Calculated properties

NiFeB<sub>2</sub> (Amm2) (+2% uniaxial strain along [010]) was studied in DFT (PBEsol), where its longest Ni bond length in the first coordination shell equals 2.141 Å and its average transverse strain equals -0.591 %. Within DFT (PBE), Ni<sub>2</sub>Co<sub>3</sub>Si<sub>10</sub> (C2/m) (+1.5% uniaxial strain along [010]) is found to have a longest Ni bond length in the first coordination shell of 2.359 Å and an average transverse strain of -0.430 %.